Simulation summary

A Ca substitutional on Mg in As4In2MgSn (I-42m, no. 121) (1/4 substitution) was studied in GGA-PBEsol, where its computed occupied-unoccupied gap equals 0.137 eV.